First-principles data

vdW-DF3-opt2 predicts that Cu₄ZnGe₂ [P4/mmm, no. 123] has a density of states within about 0.2 eV of the Fermi level of 0.255 states/eV per atom.